Simulation summary

* crystalline AlOs on amorphous HfO2 with 2 O/nm² between them: r²SCAN (remark: a learned potential made the glass; this method failed its lab check) effective work function 4.198 eV
* largely disordered Zr$_{3}$Cu/a-ZrO$_{2}$ stack, with 4.5 O/nm² at the interface: r²SCAN (remark: a learned potential made the glass; this method failed its lab check) effective work function 3.578 eV
* crystalline V$_{3}$YN$_{4}$/a-ZrO$_{2}$ stack, with 7 O/nm² at the interface: r²SCAN (remark: a learned potential made the glass; this method failed its lab check) effective work function 4.982 eV
* largely disordered PtTl on amorphous ZrO2 with 2 O/nm² between them: r²SCAN (remark: a learned potential made the glass; this method failed its lab check) effective work function 5.162 eV
* crystalline Ta$_{3}$TiC$_{4}$/a-HfO$_{2}$ stack: r²SCAN (remark: a learned potential made the glass; this method failed its lab check) effective work function 3.885 eV
* largely disordered La/a-HfSiO$_{4}$ stack: r²SCAN (remark: a learned potential made the glass; this method failed its lab check) effective work function 3.531 eV
* crystalline MoNb/a-HfO$_{2}$ stack: r²SCAN (remark: a learned potential made the glass; this method failed its lab check) effective work function 3.954 eV
* FeRu/a-ZrO$_{2}$ stack: r²SCAN (remark: a learned potential made the glass; this method failed a lab check: effective work function on HfO₂) effective work function 4.438 eV
* AlZn/a-SiO$_{2}$ stack: r²SCAN (remark: a learned potential made the glass) effective work function 3.680 eV, work function of the separated electrode 4.105 eV, unrelaxed work of separation 0.323 J m⁻²
* Al$_{3}$Ca/a-HfO$_{2}$ stack: r²SCAN (remark: a learned potential made the glass; this method failed a lab check: effective work function on HfO₂) effective work function 3.227 eV
* largely disordered CuHf/a-Al$_{2}$O$_{3}$ stack, with 7 O/nm² at the interface: r²SCAN (remark: a learned potential made the glass; this method failed its lab check) effective work function 3.605 eV
* crystalline Ta/a-HfSiO$_{4}$ stack, with 2 O/nm² at the interface: r²SCAN (remark: a learned potential made the glass; this method failed its lab check) effective work function 4.149 eV
* crystalline Mo$_{3}$Ir/a-Al$_{2}$O$_{3}$ stack, with 7 O/nm² at the interface: r²SCAN (remark: a learned potential made the glass; this method failed its lab check) effective work function 5.204 eV
* crystalline AuNb/a-Al$_{2}$O$_{3}$ stack, with 4.5 O/nm² at the interface: r²SCAN (remark: a learned potential made the glass; this method failed its lab check) effective work function 4.631 eV
* largely disordered AlZr/a-Al$_{2}$O$_{3}$ stack: r²SCAN (remark: a learned potential made the glass; this method failed its lab check) effective work function 3.776 eV
* FeMg/a-Al$_{2}$O$_{3}$ stack: r²SCAN (remark: a learned potential made the glass; this method failed a lab check: effective work function on HfO₂) effective work function 3.559 eV